Computed values

We ran r2SCAN, from the Fermi surface on TaNi in Pmma, No. 51 and found that its direction-averaged plasma frequency is 5.39 eV.
When Ag2SnF8 in C2/m, No. 12 is calculated with r2SCAN, the site magnetic moment (max.) is 0.54 Bohr magnetons, the spontaneous magnetization is 0.00 T and the FM stabilisation energy against the most favourable competing order is -4 meV per magnetic atom.
When the (10-12) face of TaGa3 in P6/mmm, No. 191 is calculated with r2SCAN, the γ_surf is 1.05 J/m^2.
We ran r2SCAN on the (10-10) face of MnFe6Co in R-3m, No. 166 and found that its γ_surf is 2.50 J/m^2.